Calculated properties

When the (001) surface of MgRhZn (I4/mmm) (6.8 Å film) is calculated with GGA-PBEsol (remark: doubtful), the DOS within ~0.2 eV of EF is 0.334 states/eV per atom.